Calculations on a Ru atom (bonded to 10 C) of intact adsorbed Ru(EtCp)2 on bare Ru(0001) (coverage 0.99 per nm²) with r2SCAN on r2SCAN+rVV10 geometries (remark: at best metastable, as a reacted form is lower; a charge-transfer final state, so the main line may lie higher) yield a final-state partial charge on Ru from Bader analysis, including the charge of the core hole of 0.34 e and a ΔN_Bader of the adsorbate (core-hole state minus ground state, overestimates charge transfer) of 0.80.